Computed values

hexagonal Ti (0001) on top of rhombohedral MgPSe3 (0001) by r2SCAN+rVV10 (remark: this method failed a lab check: work of separation) => work of separation per unit area 3.25 J/m²
tetragonal Pd4Se (100)/cubic ZnS (110) by r2SCAN+rVV10 with HSE06 band edges (remark: this method failed a lab check: a barrier's change between two metals on one substrate) => n-type barrier height 1.69 eV, p-type barrier height 1.71 eV